Computed values

* SeS [P3221, no. 154]: r2SCAN+D4 volume 26.4 Å³/atom
* LiMnAlF6 [P321, no. 150]: r2SCAN+U (remark: the magnetic order is undecided) net magnetic moment 0.19 μB/atom
* TeOBr2 [Imm2, no. 44], (150)-oriented surface: r2SCAN+rVV10 surface energy 0.16 J/m2
* YMoN3 [C2/c, no. 15]: HSE06 calculated least direct gap 3.20 eV
* Na2PbNiO4 [P4122, no. 91]: r2SCAN+U bulk modulus 111 GPa
* Cu2SnSe2Br2 [R-3m, no. 166]: r2SCAN volume 25.1 Å³/atom
* Mg2BN2Br [R-3m, no. 166], temperature: 300: Boltzmann equation in PET-MAD, on a structure that the potential relaxed and DFT didn't mean lattice thermal conductivity at 300 K by the Boltzmann equation in a learned potential 8.75 W/(m K), lattice thermal conductivity in its best direction at 300 K by the Boltzmann equation in a learned potential 10.27 W/(m K), lattice thermal conductivity in its worst direction at 300 K by the Boltzmann equation in a learned potential 5.72 W/(m K), ratio of the best direction's lattice thermal conductivity to the worst's at 300 K by the Boltzmann equation in a learned potential 1.80, mean lattice thermal conductivity with one isotope of each element at 300 K by the Boltzmann equation in a learned potential 9.10 W/(m K), mean width of the phonons, as a share of their frequency, at 300 K by the Boltzmann equation in a learned potential 1.65 %
* BiOF2 [P-1]: HSE06+D3 calculated least direct gap 2.69 eV, calculated band gap with spin-orbit coupling 2.30 eV, density 6.61 g/cm³, energy above competing phases 303 meV/atom
* Mg3B4O [R-3m, no. 166]: linear response in r2SCAN electron-phonon coupling λ 0.69
* CsBa2LaNi8P8 [P4/nmm, no. 129]: r2SCAN density 5.69 g/cm³, energy above competing phases 28 meV/atom, cohesive energy 4.50 eV/atom, states at Fermi level 0.59 per eV per atom
* Be3Te5 [P42/mmc, no. 131]: r2SCAN+rVV10 net magnetic moment 0.00 μB/atom
* Sr3SnI2 [C2/c, no. 15]: AMSET without the carriers' screening of phonons (r2SCAN's bands fitted to HSE06's, with spin-orbit coupling) share of polar phonons in the pure crystal's scattering of electrons at 900 K 95 %, ratio of the best axis's peak power factor with electrons at 900 K by AMSET to the worst axis's at that doping 1.2, peak power factor with electrons at 900 K by AMSET along the best axis 17.8 μW/(cm K²), conductivity with 10¹⁹ electrons per cm³ at 900 K by AMSET 29 S/cm, mobility with 10¹⁹ electrons per cm³ at 900 K by AMSET 17 cm²/(V s)
* BaNb2Te4 [Pbcm, no. 57], temperature: 600, bands: hse06, carriers: holes, doping: 19: perturbation theory (r2SCAN) electronic permittivity, as AMSET was given it 13.7
* MgSc5O8 [R-3m, no. 166]: r2SCAN phonon-limited resistivity at 300 K 73.5 μΩ cm
* TmS [P63/mmc]: r2SCAN formation energy -2.17 eV/atom
* ordered Zr0.25Ti0.75O2 [P2, no. 3]: HSE06 calculated band gap 4.40 eV
* BiMgCdAlTe2 [R3m, no. 160]: G0W0@r2SCAN, with spin-orbit coupling where it matters, at 300 K density-of-states mass of the holes by G0W0 0.47 mₑ
* PHF4 [P21/c, no. 14]: r2SCAN+rVV10 formation energy -2.28 eV/atom
* ZnNb4S8 [F-43m, no. 216]: r2SCAN with the gap of HSE06, with independent particles film's extinction coefficient k at 193 nm 2.21, film's refractive index n at 193 nm 2.53, thickness for an optical density of 3 at 193 nm 46 nm
* CdZnAsP [P212121], (100) surface: r2SCAN surface energy 0.56 J/m2
* (PH4)Cl·3HF [P1, no. 1]: HSE06 calculated band gap 6.20 eV
* NdZn2Al2 [I4/mmm]: r2SCAN density 5.76 g/cm³, energy above competing phases -49 meV/atom, states at Fermi level 0.27 per eV per atom
* MgZn2O3 [P63mc]: r2SCAN for the defects, against the other code's G0W0 band edges p-type doping limit above G0W0's valence-band top 0.75 eV, n-type doping limit below G0W0's conduction-band bottom -1.42 eV
* Zr2SiAsSe2 [P-4m2, no. 115]: rev-vdW-DF2 volume 19.0 Å³/atom